## the reaction CH2CCHCC* → CHCCHCC* + H* on Al-terminated NiAl(100)
harmonic transition-state theory on optB88-vdW//rev-vdW-DF2 results
remark: the same calculation in rev-vdW-DF2 missed its lab check on barriers
log10 of the rate constant of the forward reaction in s⁻¹ at 200 °C: 6.5
log10 of the rate constant of the forward reaction in s⁻¹ at 300 °C: 7.8
log10 of the rate constant of the forward reaction in s⁻¹ at 400 °C: 8.7
log₁₀(k_−1/s⁻¹), reverse step, per site with θ = 1 for each reacting adsorbate, T = 300 °C: 2.4

## reaction Ru(dmpd)2* + O* → Ru(CH3C(CH)CHC(CH2)CH3)(dmpd)* + OH* on Ru(10-15) precovered with 5.9 O per nm², 1.69 nm² cell, dmpd: 2,4-dimethylpentadienyl
harmonic transition-state theory on optB88-vdW//rev-vdW-DF2 results
remark: the same calculation in rev-vdW-DF2 missed its lab check on clean surfaces' barriers; the layer rearranges into a higher form than its reference, and a lower one may exist; the search may have missed a lower arrangement of the layer; may be too fast, as any rise to the separated fragments isn't counted
log10 of the site-normalized forward rate constant in s⁻¹ at unit coverages, 200 °C: -4.4
log10 of the site-normalized forward rate constant in s⁻¹ at unit coverages, 300 °C: -1.3
log10 of the site-normalized forward rate constant in s⁻¹ at unit coverages, 400 °C: 0.8

## N2H4* decomposition to 2 NH2* on the acetylacetonate-covered Ir(111) surface (1.9 ligands/nm²), 1.61 nm² cell, acac: acetylacetonate
harmonic transition-state theory on rev-vdW-DF2 results
remark: this method missed its lab check on clean surfaces' barriers
log10 of the rate constant of the forward reaction in s⁻¹ at 200 °C: 10.9
log10 of the rate constant of the forward reaction in s⁻¹ at 300 °C: 11.1
log10 of the rate constant of the forward reaction in s⁻¹ at 400 °C: 11.3
log₁₀(k_−1/s⁻¹), reverse step, per site with θ = 1 for each reacting adsorbate, T = 300 °C: 2.9

## reaction Hf(MeCp)2(NH3)* → Hf(MeCp)(NH3)* + (MeCp)* on Hf/N-terminated HfN(100)
harmonic transition-state theory on r2SCAN+rVV10//rev-vdW-DF2 results
remark: the same calculation in rev-vdW-DF2 missed its lab check on barriers
log10 of the rate constant of the forward reaction in s⁻¹ at 200 °C: 5.9
log10 of the rate constant of the forward reaction in s⁻¹ at 300 °C: 7.4
log10 of the rate constant of the forward reaction in s⁻¹ at 400 °C: 8.5
log₁₀(k_−1/s⁻¹), reverse step, per site with θ = 1 for each reacting adsorbate, T = 300 °C: 0.3

## MoOF4* → MoOF3* + F* on Mo(321)
harmonic transition-state theory on r2SCAN+rVV10//rev-vdW-DF2 results
remark: the same calculation in rev-vdW-DF2 missed its lab check on barriers; it probably has a faster way to split; no saddle, as the path falls straight to the products; further bonds break past the saddle
log10 of the rate constant of the forward reaction in s⁻¹ at 200 °C: 13.0
log10 of the rate constant of the forward reaction in s⁻¹ at 300 °C: 13.1
log10 of the rate constant of the forward reaction in s⁻¹ at 400 °C: 13.1
log₁₀(k_−1/s⁻¹), reverse step, per site with θ = 1 for each reacting adsorbate, T = 300 °C: -1.2
common logarithm of the reaction probability per molecule striking the surface from the gas at 300 °C: 0.0

## H loss from SiH3N(CH3)2* to give SiH2N(CH3)2* and H* on the Si-terminated (10-12) facet of TaSi2 already carrying 6.5 I adatoms per nm², 1.53 nm² cell
harmonic transition-state theory on RPBE//rev-vdW-DF2 results
remark: the surface itself rearranges; an adsorbed state may be short-lived; it may split as it lands; the search may have missed a lower arrangement of the layer; may be too fast, as any rise to the separated fragments isn't counted; the reactant is unbound in this method, so this means little
log10 of the rate constant of the forward reaction in s⁻¹ at 200 °C: -23.3
log10 of the rate constant of the forward reaction in s⁻¹ at 300 °C: -17.6
log10 of the rate constant of the forward reaction in s⁻¹ at 400 °C: -13.6

## CHCHC* → CHC* + CH* on Si-terminated Mo5Si3(110)
harmonic transition-state theory on r2SCAN+rVV10//rev-vdW-DF2 results
remark: the same calculation in rev-vdW-DF2 missed its lab check on barriers
log10 of the rate constant of the forward reaction in s⁻¹ at 200 °C: 4.8
log10 of the rate constant of the forward reaction in s⁻¹ at 300 °C: 6.3
log10 of the rate constant of the forward reaction in s⁻¹ at 400 °C: 7.3
log₁₀(k_−1/s⁻¹), reverse step, per site with θ = 1 for each reacting adsorbate, T = 300 °C: 5.4

## SiH2CH3* → CH3* + SiH2* on the Ni/Si-terminated NiSi(010) surface (b < a < c)
harmonic transition-state theory on r2SCAN+rVV10//rev-vdW-DF2 results
remark: the same calculation in rev-vdW-DF2 missed its lab check on barriers; a bond is so stretched that an adsorbate may be little more than its pieces
log10 of the rate constant of the forward reaction in s⁻¹ at 200 °C: 3.7
log10 of the rate constant of the forward reaction in s⁻¹ at 300 °C: 5.3
log10 of the rate constant of the forward reaction in s⁻¹ at 400 °C: 6.4

## CH3NCH* dissociation into CH3N* and CH* on the Si/Ti-terminated Ti5Si3(0001) surface
harmonic transition-state theory on optB88-vdW//rev-vdW-DF2 results
remark: the same calculation in rev-vdW-DF2 missed its lab check on barriers; the program warned about an electronic state
log10 of the rate constant of the forward reaction in s⁻¹ at 200 °C: 2.9
log10 of the rate constant of the forward reaction in s⁻¹ at 300 °C: 4.8
log10 of the rate constant of the forward reaction in s⁻¹ at 400 °C: 6.1
log₁₀(k_−1/s⁻¹), reverse step, per site with θ = 1 for each reacting adsorbate, T = 300 °C: -6.7

## SiHCl3* → SiCl3* + H* on Co/Si-terminated CoSi(100) with 3.2 Me-amd per nm², 1.56 nm² cell, Me-amd: N,N'-dimethylacetamidinate
harmonic transition-state theory on optB88-vdW//rev-vdW-DF2 results
remark: the same calculation in rev-vdW-DF2 missed its lab check on clean surfaces' barriers; the layer has a lower arrangement that the search missed; a lower path may have been missed; the saddle is mainly another motion than the bond's breaking; may be too fast, as any rise to the separated fragments isn't counted
log10 of the rate constant of the forward reaction in s⁻¹ at 200 °C: 4.3
log10 of the rate constant of the forward reaction in s⁻¹ at 300 °C: 5.5
log10 of the rate constant of the forward reaction in s⁻¹ at 400 °C: 6.3
log10 of the reactive sticking coefficient at 300 °C, neglecting site blocking by the layer: -4.5

## the reaction SiH3OCH3* → SiH2OCH3* + H* on Si-terminated ZrSi2(021) (axes c < a < b)
harmonic transition-state theory on optB88-vdW//rev-vdW-DF2 results
remark: the same calculation in rev-vdW-DF2 missed its lab check on barriers
log10 of the rate constant of the forward reaction in s⁻¹ at 200 °C: 11.6
log10 of the rate constant of the forward reaction in s⁻¹ at 300 °C: 12.0
log10 of the rate constant of the forward reaction in s⁻¹ at 400 °C: 12.3
log₁₀(k_−1/s⁻¹), reverse step, per site with θ = 1 for each reacting adsorbate, T = 300 °C: 0.9
common logarithm of the reaction probability per molecule striking the surface from the gas at 300 °C: -0.2

## reaction Pt(CH3)3(Cp)* → Pt(CH3)3* + (Cp)* on Si-terminated PtSi(011) (axes b < a < c) precovered with 5.7 Cl per nm², 1.58 nm² cell
harmonic transition-state theory on rev-vdW-DF2 results
remark: this method missed its lab check on clean surfaces' barriers; the surface itself rearranges; the layer rearranges into a higher form than its reference, and a lower one may exist; DFT didn't follow the whole path; may be too fast, as any rise to the separated fragments isn't counted
log10 of the rate constant of the forward reaction in s⁻¹ at 200 °C: 0.4
log10 of the rate constant of the forward reaction in s⁻¹ at 300 °C: 2.4
log10 of the rate constant of the forward reaction in s⁻¹ at 400 °C: 3.9
log10 of the reactive sticking coefficient at 300 °C, neglecting site blocking by the layer: -12.0

## surface step CH2C* → CH2* + C* over Al/Cu-terminated θ-CuAl2(101)
harmonic transition-state theory on r2SCAN+rVV10//rev-vdW-DF2 results
remark: the same calculation in rev-vdW-DF2 missed its lab check on barriers; the surface itself rearranges
log10 of the rate constant of the forward reaction in s⁻¹ at 200 °C: -3.9
log10 of the rate constant of the forward reaction in s⁻¹ at 300 °C: -0.9
log10 of the rate constant of the forward reaction in s⁻¹ at 400 °C: 1.2
log₁₀(k_−1/s⁻¹), reverse step, per site with θ = 1 for each reacting adsorbate, T = 300 °C: 1.6

## CH3NC(CH3)NCH2O* → CH3NC(CH3)NCH2* + O* on Cu(111)
harmonic transition-state theory on optB88-vdW//rev-vdW-DF2 results
remark: the same calculation in rev-vdW-DF2 missed its lab check on barriers
log10 of the rate constant of the forward reaction in s⁻¹ at 200 °C: 3.2
log10 of the rate constant of the forward reaction in s⁻¹ at 300 °C: 4.9
log10 of the rate constant of the forward reaction in s⁻¹ at 400 °C: 6.1
log₁₀(k_−1/s⁻¹), reverse step, per site with θ = 1 for each reacting adsorbate, T = 300 °C: 10.6

## the reaction Ti(cyclo[CCHCHCHCH])* → Ti* + cyclo[CCHCHCHCH]* on Al-terminated γ-TiAl(110) precovered with 15.3 Al per nm², 1.37 nm² cell
harmonic transition-state theory on optB88-vdW//rev-vdW-DF2 results
remark: the same calculation in rev-vdW-DF2 missed its lab check on clean surfaces' barriers; the surface itself rearranges; the layer rearranges into a higher form than its reference, and a lower one may exist; the barrier may be far too high, as the path may not begin at the reactant's lowest pose; only an estimate, as no saddle converged
log10 of the rate constant of the forward reaction in s⁻¹ at 200 °C: -12.1
log10 of the rate constant of the forward reaction in s⁻¹ at 300 °C: -7.6
log10 of the rate constant of the forward reaction in s⁻¹ at 400 °C: -4.5

## reaction Ti(CH3)2Cp2* → Ti(CH2)(CH3)Cp2* + H* on Si-terminated C54-TiSi2(111) precovered with 3.9 N(CH3)2 per nm², 1.82 nm² cell
harmonic transition-state theory on optB88-vdW//rev-vdW-DF2 results
remark: the same calculation in rev-vdW-DF2 missed its lab check on clean surfaces' barriers; the barrier may be too high, as the path starts above the reactants' lowest state; the layer rearranges into a higher form than its reference, and a lower one may exist; the search may have missed a lower arrangement of the layer; only an estimate, as no saddle converged; may be too fast, as any rise to the separated fragments isn't counted
log10 of the rate constant of the forward reaction in s⁻¹ at 200 °C: -11.1
log10 of the rate constant of the forward reaction in s⁻¹ at 300 °C: -7.2
log10 of the rate constant of the forward reaction in s⁻¹ at 400 °C: -4.5
log10 of the reactive sticking coefficient at 300 °C, neglecting site blocking by the layer: -18.4

## the reaction Ni(CH2CHCH2)(Cp)* → Ni(CH2CHCH)(Cp)* + H* on Si-terminated NiSi2(111) precovered with 7.8 Cl per nm², 1.15 nm² cell
harmonic transition-state theory on r2SCAN+rVV10//rev-vdW-DF2 results
remark: the same calculation in rev-vdW-DF2 missed its lab check on clean surfaces' barriers; the surface itself rearranges; the layer rearranges into a higher form than its reference, and a lower one may exist; may be too fast, as any rise to the separated fragments isn't counted
log10 of the rate constant of the forward reaction in s⁻¹ at 200 °C: -10.4
log10 of the rate constant of the forward reaction in s⁻¹ at 300 °C: -6.5
log10 of the rate constant of the forward reaction in s⁻¹ at 400 °C: -3.7
log10 of the reactive sticking coefficient at 300 °C, neglecting site blocking by the layer: -17.5

## the reaction Al(acac)* → Al* + acac* on Al/Cu-terminated η2-CuAl(001) (axes b < c < a), acac: acetylacetonate
harmonic transition-state theory on r2SCAN+rVV10//rev-vdW-DF2 results
remark: the same calculation in rev-vdW-DF2 missed its lab check on barriers; DFT didn't follow the whole path
log10 of the rate constant of the forward reaction in s⁻¹ at 200 °C: 0.1
log10 of the rate constant of the forward reaction in s⁻¹ at 300 °C: 2.6
log10 of the rate constant of the forward reaction in s⁻¹ at 400 °C: 4.4
log₁₀(k_−1/s⁻¹), reverse step, per site with θ = 1 for each reacting adsorbate, T = 300 °C: 5.5

## AlI3(ad) → AlI2(ad) + I(ad) on Al/Ir-terminated IrAl(110) precovered with 3.9 × 10¹⁴ Al atoms/cm², 1.02 nm² cell
harmonic transition-state theory on r2SCAN+rVV10//rev-vdW-DF2 results
remark: the same calculation in rev-vdW-DF2 missed its lab check on clean surfaces' barriers; it may split as it lands; may be too fast, as any rise to the separated fragments isn't counted
log10 of the rate constant of the forward reaction in s⁻¹ at 200 °C: 11.8
log10 of the rate constant of the forward reaction in s⁻¹ at 300 °C: 11.9
log10 of the rate constant of the forward reaction in s⁻¹ at 400 °C: 11.9

## CH3OH* dissociation into CH3O* + H* on ScSi(010) (Sc/Si termination, c < a < b setting)
harmonic transition-state theory on optB88-vdW//rev-vdW-DF2 results
remark: the same calculation in rev-vdW-DF2 missed its lab check on barriers
log10 of the rate constant of the forward reaction in s⁻¹ at 200 °C: 9.8
log10 of the rate constant of the forward reaction in s⁻¹ at 300 °C: 10.2
log10 of the rate constant of the forward reaction in s⁻¹ at 400 °C: 10.5
log₁₀(k_−1/s⁻¹), reverse step, per site with θ = 1 for each reacting adsorbate, T = 300 °C: -3.1
common logarithm of the reaction probability per molecule striking the surface from the gas at 300 °C: 0.0

## the reaction HCHO* → HCO* + H* on Rh(111) precovered with 2.5 Me-amd per nm², 1.57 nm² cell, Me-amd: N,N'-dimethylacetamidinate
harmonic transition-state theory on r2SCAN+rVV10//rev-vdW-DF2 results
remark: the same calculation in rev-vdW-DF2 missed its lab check on clean surfaces' barriers; the slab's lower magnetic state isn't used
log10 of the rate constant of the forward reaction in s⁻¹ at 200 °C: 13.0
log10 of the rate constant of the forward reaction in s⁻¹ at 300 °C: 13.1
log10 of the rate constant of the forward reaction in s⁻¹ at 400 °C: 13.1
log₁₀(k_−1/s⁻¹), reverse step, per site with θ = 1 for each reacting adsorbate, T = 300 °C: 6.4

## Al(CH2CHCH2)Cl2* → AlCl2* + CH2CHCH2* on Al-terminated Ni2Al3(10-11)
harmonic transition-state theory on r2SCAN+rVV10//rev-vdW-DF2 results
remark: the same calculation in rev-vdW-DF2 missed its lab check on barriers
log10 of the rate constant of the forward reaction in s⁻¹ at 200 °C: 7.5
log10 of the rate constant of the forward reaction in s⁻¹ at 300 °C: 8.4
log10 of the rate constant of the forward reaction in s⁻¹ at 400 °C: 9.1
log₁₀(k_−1/s⁻¹), reverse step, per site with θ = 1 for each reacting adsorbate, T = 300 °C: 6.8
common logarithm of the reaction probability per molecule striking the surface from the gas at 300 °C: 0.0

## reaction AlH3(N(CH3)3)* → AlH3* + N(CH3)3* on Al/Rh-terminated RhAl(110) precovered with 5.9 Cl per nm², 1.01 nm² cell
harmonic transition-state theory on rev-vdW-DF2 results
remark: this method missed its lab check on clean surfaces' barriers; the layer rearranges into a higher form than its reference, and a lower one may exist; the barrier may be too high, as the path starts above the reactants' lowest state; only an estimate, as no saddle converged; may be too fast, as any rise to the separated fragments isn't counted
log10 of the rate constant of the forward reaction in s⁻¹ at 200 °C: 2.6
log10 of the rate constant of the forward reaction in s⁻¹ at 300 °C: 4.6
log10 of the rate constant of the forward reaction in s⁻¹ at 400 °C: 6.0

## the reaction RuH2(PF3)4* → RuH(PF3)4* + H* on Al-terminated RuAl(100) precovered with 2.5 CH3 per nm², 1.61 nm² cell
harmonic transition-state theory on optB88-vdW//rev-vdW-DF2 results
remark: the same calculation in rev-vdW-DF2 missed its lab check on clean surfaces' barriers; an adsorbed state may be short-lived; only an estimate, as no saddle converged; may be too fast, as any rise to the separated fragments isn't counted
log10 of the rate constant of the forward reaction in s⁻¹ at 200 °C: 13.0
log10 of the rate constant of the forward reaction in s⁻¹ at 300 °C: 13.1
log10 of the rate constant of the forward reaction in s⁻¹ at 400 °C: 13.1